Computed values

crystal & symmetry & case & functional & formation enthalpy [eV/atom] & lab value \\
\hline
orthorhombic Ba1 C1 I1 N1 O1 & #62 & - & r2SCAN & -1.5 & - \\
orthorhombic Hf1 Mn1 Mo1 & #74 & - & r2SCAN & -0.1 & - \\
rhombohedral germanium telluride & - & - & r2SCAN & 0.0 & formation enthalpy = -7.8 kcal/mol (298 K) \\
monoclinic Ca2 Cu3 Rh1 & #8 & - & r2SCAN & -0.2 & - \\
Zr3Co8Zn & R3m & - & r2SCAN & -0.2 & - \\
NiSc2IrO6 & P21/c & - & r2SCAN+U & -2.4 & - \\
TiNbC2 & R-3m & - & r2SCAN & -0.8 & - \\
cubic Co1 Mg1 & #227 & - & r2SCAN & 0.0 & - \\
triclinic S1 Sc1 Se1 & #2 & - & r2SCAN+rVV10 & -1.7 & - \\
hexagonal Ho1 Mn6 Sn6 & #191 & - & r2SCAN & -0.2 & - \\
monoclinic B1 K3 S3 & #14 & - & r2SCAN & -1.2 & - \\
orthorhombic Cu2 Ni1 O6 Te1 & #73 & - & r2SCAN+U+rVV10 & -1.1 & - \\
tetragonal Ga1 Na1 S2 & #122 & - & r2SCAN & -1.1 & - \\
rhombohedral Hf2 N3 Y2 & #166 & - & r2SCAN & -1.6 & - \\
double perovskite Sr$_2$GdRuO$_6$ & - & - & r2SCAN & -2.7 & - \\
cubic Al1 Cu1 Li2 & #216 & - & r2SCAN & -0.2 & - \\
monoclinic S1 Si1 Te1 & #12 & - & r2SCAN & -0.4 & - \\
LuVO3 & Pnma & - & r2SCAN+U & -3.3 & - \\
hexagonal Al1 N3 Ti2 V2 & #194 & without spin polarization & r2SCAN & -1.4 & - \\
ThSn & Fm-3m & - & r2SCAN & -0.6 & - \\
rhombohedral C1 Ho2 Te1 & #166 & - & r2SCAN+rVV10 & -1.1 & - \\
monoclinic Ag1 Al1 S1 Se1 & #9 & - & r2SCAN & -0.8 & - \\
orthorhombic Cr1 Li1 O4 V1 & #74 & - & HSE06 & -2.5 & - \\
CaMg4Pd2 & P42/mnm & - & r2SCAN & -0.5 & - \\
tetragonal As1 Ca2 & #139 & - & r2SCAN & -1.1 & - \\
orthorhombic LaScO$_3$ (lanthanum scandate) & #74 & - & r2SCAN+rVV10 & -3.9 & - \\
rhombohedral Al2 Cr3 Cu1 S8 & #160 & - & r2SCAN & -1.1 & - \\
monoclinic Na1 O4 V2 & #15 & - & r2SCAN+U & -2.4 & - \\
tetragonal Co1 Fe5 Ga2 & #115 & - & r2SCAN & -0.1 & - \\
orthorhombic Pd4 Sr2 Zn5 & #69 & - & r2SCAN & -0.6 & - \\
orthorhombic Hf1 Sb1 Ti1 & #62 & - & r2SCAN & -0.6 & - \\
hexagonal Co3 Si1 & #194 & - & PBEsol & -0.3 & - \\